Simulation summary

* Ce2I2Te, ultrathin sheet: PBE+D3(BJ) calculated energy gap 0.00 eV
* GaSe (gallium monoselenide), ultrathin sheet, two layers, turned 180°, Se over Se: PBE+D3(BJ) unit-cell edge length a 3.773 Å, mean distance to the closest neighbouring atom 2.468 Å, vertical height h between the lowest and highest atoms 13.45 Å, center-to-center interlayer distance 8.610 Å
* Ga4PAsBiSb (Cm), 2 + 2 superlattice: r2SCAN meta-GGA (remark: doubtful: the k-mesh, or the interpolation on it, may be too coarse) DOS within ~0.4 eV of E_F 0.057 states/eV per atom
* CdCl2 (cadmium dichloride), ultrathin sheet, two layers, turned 180°, Cl over a deeper Cl: PBE+D3(BJ) unit-cell edge length a 3.838 Å, mean distance to the closest neighbouring atom 2.649 Å, vertical height h between the lowest and highest atoms 8.806 Å, center-to-center interlayer distance 5.895 Å